DFT results

We ran DFT (r2SCAN) on Ga2SiSe(001) surface in I-42d (outermost layer half a plane of Ga, subsurface SiSe, from the bulk band edges) and found that its electron affinity (EA) is 3.62 eV.
When Ba6Fe8S15(110) surface in I4/m (outermost layer half a plane of Ba2S, subsurface S, from the bulk band edges) is calculated with DFT (r2SCAN), the E_vac − E_VBM is 3.45 eV.
We ran r2SCAN with HSE06 band edges on Sc on Mg's site in Mg3P2 in Ia-3 (in the growth that favours it most) (remark: further charges may be stable) and found that its defect formation energy at the valence band maximum (q = +1) is -0.95 eV, its defect formation energy at the valence band maximum (q = 0) is 1.10 eV and its defect formation energy at the valence band maximum (q = -1) is 3.95 eV.
When the (0001) surface of SrCu in P63/mmc (ending in Sr over 2 Cu) is calculated with r2SCAN+rVV10, the work function Φ is 2.84 eV.
When S_P in YZnPO in R-3m is calculated with hybrid DFT (HSE06) (remark: further charges may be stable), the transition level ε(1-/1+) measured from the VBM is 1.77 eV and the transition level ε(1-/1+) measured down from the CBM is 0.27 eV.
When neutral v_V in V6O13 (hexavanadium tridecaoxide) in C2/m (site 4i at 0.15 0 0.0, V-rich) is calculated with r2SCAN+U, the E_f is 6.15 eV.
We ran r2SCAN+rVV10 on Ta2RhTe6 in C2/m and found that its net magnetic moment of the monolayer is 0.74 μB per formula unit, its out-of-plane distance between a layer's outermost nuclei is 4.07 Å, its bulk interlayer spacing is 6.47 Å and its min. interlayer contact length is 3.56 Å.
When LaIrPtAl2(001) surface in P4/nmm (outermost layer Pt, subsurface 2 Al) is calculated with DFT (r2SCAN), the work function Φ is 4.58 eV.